Computed values

[r2SCAN+rVV10] NaPb2BiS4 [#10]: formation enthalpy = -0.75 eV per atom
[r2SCAN+rVV10] Li4Hg29Mn2Se32 [#8]: formation enthalpy = -0.34 eV per atom
[r2SCAN] Ta36C17 [P-3m1], no spin: formation enthalpy = -0.65 eV per atom
[r2SCAN] TlSc3O6 [#206]: formation enthalpy = -3.03 eV per atom
[r2SCAN] Na4Li5Mg6GaSb8O32 [#82]: formation enthalpy = -2.05 eV per atom
[r2SCAN] Ca2Ir2In [#15]: formation enthalpy = -0.53 eV per atom
[r2SCAN] Lu16NiTi15O56 [R-3m]: formation enthalpy = -3.51 eV per atom
[HSE06] AlVO3 [R3c]: formation enthalpy = -2.92 eV per atom
[r2SCAN] CuMg2AlS4 [#31]: formation enthalpy = -1.30 eV per atom
[r2SCAN] TiHg2 [#194]: formation enthalpy = 0.04 eV per atom
[r2SCAN+U] RaMnO3 [#194]: formation enthalpy = -2.49 eV per atom
[r2SCAN+rVV10] TaVO4 [P-421m]: formation enthalpy = -3.00 eV per atom
[r2SCAN+rVV10] SrAgSeF [#129]: formation enthalpy = -2.29 eV per atom
[r2SCAN+D4] HfTe6 [#12]: formation enthalpy = -0.43 eV per atom
[PBEsol] TiMoC2 [#166]: formation enthalpy = -0.57 eV per atom
[r2SCAN] Tb3Ni7B2 [#194]: formation enthalpy = -0.50 eV per atom
[HSE06] LiGeIrO4 [P4122]: formation enthalpy = -1.50 eV per atom
[r2SCAN+rVV10] Ag (silver) [#47]: formation enthalpy = 0.05 eV per atom
[r2SCAN] Mg4Mn4Fe3H22 [#215]: formation enthalpy = -0.12 eV per atom
[HSE06] Li2SrSiO4 (lithium strontium orthosilicate) [#40]: formation enthalpy = -2.72 eV per atom
[r2SCAN] NaPaPd6 [P4/mmm]: formation enthalpy = -0.58 eV per atom
[r2SCAN] PbSm2ZrO7 [#25]: formation enthalpy = -3.01 eV per atom
[HSEsol] Zn2PCl [#122]: formation enthalpy = -0.62 eV per atom
[r2SCAN] ZnRe2O8 (zinc perrhenate) [#164]: formation enthalpy = -1.75 eV per atom